Within ωB97M-V//r2SCAN+rVV10 with a CCSD(T) cluster correction, the etch step H2O2(g) → H2O (near the surface, with no covalent bond to it) + O (on the site's own Si and its neighbour Si), with the surface's Si-Si (the named bond) parted (the first reaction of H2O2 near the Si-Si dimer bond of (*Si)2(*SiH)Si(OH)) on dimer-reconstructed Si(100)-(2×1) surface with each dimer atom capped by one H (cell area 1.18 nm²) (remark: r2SCAN+rVV10 missed its lab check on barriers; another bond may react more easily) is found to have an E(TS) − E(adsorbed state) of 1.00 eV, a transition-state energy relative to the separated reactants of 0.58 eV and an Eb,rev of 6.50 eV.